Calculated properties

formula	case	functional	remark	result
thermal ALD of TiSi2 on Si-terminated C49-TiSi2(021) (axes a < c < b) from Ti(CH3CH(CH3)O)4, then Si2Cl6, then H2	doses: 10 Pa for 2 s then 100 Pa for 10 s then 100 Pa for 10 s, with 5 s purges	a mean-field microkinetic model on r²SCAN+rVV10//rev-vdW-DF2 (worse than guessing on published processes)	this model missed its lab check; growth from the precursor alone may be false; the model has no sink for the precursor's carbon, so any that stays limits growth; no growth of TiSi2, with solid TiC favoured; that may be false, as this functional puts deposition too far uphill	net Si gain per ALD cycle at a substrate temperature of 300 °C 0.0095 atoms/nm²; net Ti gain per ALD cycle at a substrate temperature of 300 °C 0.0097 atoms/nm²
Zr(N(CH3)2)4-then-Si2H6 thermal ALD process for ZrSi2 on Si-terminated ZrSi2(021) (axes c < a < b)	doses: 10 Pa for 2 s then 100 Pa for 10 s, with 5 s purges	a mean-field microkinetic model on r²SCAN+rVV10//rev-vdW-DF2 (worse than guessing on published processes)	this model missed its lab check; growth from the precursor alone may be false; the model has no sink for the precursor's carbon, so any that stays limits growth; self-limited growth, with solid SiC favoured	net Si gain per ALD cycle at a substrate temperature of 200 °C 0.43 atoms/nm²; net Zr gain per ALD cycle at a substrate temperature of 200 °C 0.21 atoms/nm²